Simulation summary

* SiOH* → OH* + Si* on Ru(10-11): rev-vdW-DF2 (remark: this method missed its lab check) ETS − EIS, with the adsorbed reactant as initial state 1.23 eV
* CH3F* → CH3* + F* on Mo(110): rev-vdW-DF2 (remark: this method missed its lab check) ETS − EIS, with the adsorbed reactant as initial state 0.70 eV, saddle-point energy with respect to the gaseous reactant 0.36 eV
* elementary step Rh(cyclo[CH2CHCHCHCHCH])(ads) → Rh(ads) + cyclo[CH2CHCHCHCHCH](ads) on the Rh(211) surface: RPBE//rev-vdW-DF2 ETS − EIS, with the adsorbed reactant as initial state 0.61 eV